With RPBE on r2SCAN geometries, we obtain for the recoil ejection of HfF from the surface of fluorinated monoclinic HfO2(001), with 7.6 bridging F per nm², then modified (added HF: 0.9 per nm²) (kick along the outward normal to the group HfF as a whole, which has 4 Hf-O and 2 Hf-F bonds to the surface and whose Hf lies 1.74 Å below the highest atom, 1.06 nm² cell at 0 K) (remark: not checked against measurements) an energy to remove a neutral HfF fragment to infinity without any relaxation of 18.06 eV.
Calculations on a Zn atom (bonded to 4 O at 1.87 to 2.03 Å) in amorphous In-Zn oxide (In:Zn = 1:3) (defect-free, quenched sample 7) with LAK on r2SCAN geometries (remark: such values missed their lab check; a learned potential made the glass) yield a ⁶⁷Zn NMR quadrupolar coupling parameter C_Q of -22.7 MHz.
With r2SCAN-D4//ωB97X-D3(BJ), we obtain for the reactant complex of the gas-phase ligand exchange Rh(Me-amd)(CO)2 + SiH2Cl2 → RhCl(CO)2 + SiH2ClN(C(CH3)(NCH3))(CH3) (singlet; Me-amd: N,N'-dimethylacetamidinate) (remark: not checked against measurements) a H(298 K) − ΣH(free reactants, 298 K) of -22.7 kJ/mol.
Calculations on an added Pd atom in a-W64B20N16 (relaxed from the largest voids, site-averaged) with PBEsol on r2SCAN geometries (remark: not checked against measurements; a learned potential made the glass) yield a formation energy in the Pd-rich limit (bulk Pd reference) of 0.67 eV.